First-principles data

GaAs, cadmium substitutional on gallium (Cd$_\text{Ga}$), charge -1 | PBEsol | Cd–As distance to the 4 nearest As neighbors: 2.56 Å | Cd–As stretching force constant for the 4 nearest As neighbors: 5.7 eV/Å²